{"compound": "SnHf3O8", "space_group": "P2, #3", "system": "iron-on-hafnium substitution (Fe_Hf), Wyckoff site 1c, atomic coordinates 0.5, 0.5, 0", "method": "r2SCAN with HSE06 band edges", "remark": "further charges may be stable", "ZPL (e⁻ capture at q = 0) [eV]": 3.87, "reorganization energy for electron capture by the q = 0 defect [eV]": 1.13, "average phonon energy for electron capture in charge state 0 [meV]": 76, "S (Huang–Rhys, lower bound) for e⁻ capture at q = 0": 14.8, "classical electron capture barrier ΔEb (initial charge 0) [eV]": 1.67, "emission peak energy for radiative electron capture in charge state 0 [eV]": 2.75}